compound	symmetry	case	functional	remark	result
Si0.5Ge0.5(100)-(2×1), with one F on each dimer atom	-	etch step (*Ge)(*GeF)(*Si)SiF + F2(g) → (*Ge)(*Si)SiF2 + *GeF2 (F2 breaking the Si-Ge dimer bond), at a site where one Si atom starts bonded to F at 1.59, Si at 2.36, Ge at 2.39, Ge at 2.47 Å, 1.22 nm² cell	rev-vdW-DF2//r2SCAN+rVV10	not checked against measurements; one random arrangement of the alloy	product energy with respect to the separated reactants -7.29 eV
the gas-phase ion-pair formation e⁻ + SiO(OH) → SiO⁺ + OH⁻ + e⁻	-	-	B2GP-PLYP-D3(BJ)//ωB97X-D3(BJ)	not checked against measurements	thermochemical threshold Eth(0 K) 12.48 eV
splitting of chemisorbed SiH2I into adsorbed SiHI and a hydrogen adatom on Si-terminated NbSi2(10-12)	-	-	RPBE//rev-vdW-DF2	a bond is so stretched that an adsorbate may be little more than its pieces; further bonds break past the saddle	forward barrier Ea,fwd, referenced to the adsorbed reactant 0.15 eV
alpha-quartz SiO2	P3221	substitutional F on the O site neighboring interstitial H (F_{O}–H_{i}), charge -1, spin 1/2, about C1 symmetry, nucleus: O with 2 Si at 1.59 to 1.71 Å, 3.02 Å from the atom with the most spin	HSE	this charge is never the stable one	smallest-magnitude principal value of the ¹⁷O hyperfine tensor -6.93 MHz; ¹⁷O HFC principal value Aii (second largest in magnitude) -7.06 MHz; ¹⁷O principal hyperfine coupling constant (largest in magnitude) -16.7 MHz; core correction A1c to the ¹⁷O Fermi-contact hyperfine coupling 1.99 MHz